Computed values

DFT (PBE) run on Ga4P2AsSb in Pmm2 finished: lowest ω_opt(Γ) (< 0 if imaginary) = 60.01 cm⁻¹